{"formula": "Cs3TlCl4", "sg": "Fmm2", "xc": "r2SCAN", "electron density-of-states effective mass [mₑ]": 2.084, "effective electron mass mn* in the direction of lowest mass [mₑ]": 0.742, "maximum directional electron effective mass [mₑ]": 23.416, "CB to CB+1 separation ΔE at the CBM k-point [eV]": 0.12, "density of states effective mass of holes mdh [mₑ]": 1.957, "mh* along the lightest direction [mₑ]": 0.919}